{"compound": "Ti2Hf2CN3", "space_group": "No. 25", "method": "OFR2", "remark": "doubtful: it includes the strain energy of another functional's geometry", "ΔH_f [eV per atom]": -1.76}
{"compound": "AgPdZn3", "space_group": "No. 15", "method": "r2SCAN-L", "mean density of states in a window of roughly ±0.2 eV centred on E_F [states/eV per atom]": 0.289}
{"compound": "Ba2CaMgN8", "space_group": "C2", "method": "r²SCAN", "ΔH_f [eV per atom]": -0.41}
{"compound": "ZnCa4Se5", "space_group": "No. 166", "method": "HSE06", "theoretical smallest valence-to-conduction band gap at the same k-point [eV]": 2.964}
{"compound": "MoTiN2", "space_group": "No. 174", "method": "PET-OMAD-S (machine-learned potential)", "elastic constant C44 [GPa]": 159.5, "ν (Hill average)": 0.280, "longitudinal sound velocity v_l (polycrystalline) [km s⁻¹]": 8.255, "v_t (polycrystal) [km s⁻¹]": 4.562, "Debye temperature Θ_D from the average sound velocity [K]": 695.3}
{"compound": "Ca2SiTe4", "space_group": "No. 121", "method": "PBEsol", "ΔH_f [eV per atom]": -0.73}
{"compound": "BaCaSi4", "space_group": "I-4m2", "method": "PBEsol", "lowest zone-centre optic mode frequency (negative when imaginary) [cm^-1]": 116.7, "basal-plane ρ_e-ph at 300 K [micro-ohm cm]": 29.94, "phonon contribution to the c-axis resistivity at 300 K [micro-ohm cm]": 60.91, "electron-phonon mass enhancement parameter λ": 0.394, "electronic mean free path ℓ at 300 K [nm]": 7.346}
{"compound": "Sn2TiZrHf4", "space_group": "No. 139", "method": "RPA@r2SCAN", "ΔH_f [eV per atom]": -0.29}
{"compound": "Ta2MoZn", "space_group": "P4/mmm", "method": "LDA", "remark": "doubtful", "average electron speed at the Fermi level [10⁵ m/s]": 4.198}
{"compound": "TaNb5", "space_group": "C2/m", "method": "r²SCAN", "V/N [A^3/atom]": 18.0}
{"compound": "NaGaSe2", "space_group": "P-3m1", "method": "MS2", "ΔH_f [eV per atom]": -0.79}
{"compound": "In6NP4As", "space_group": "No. 146", "system": "+2% biaxial strain in the (0001) plane", "method": "r2SCAN0", "remark": "doubtful", "theoretical energy band gap [eV]": 1.13}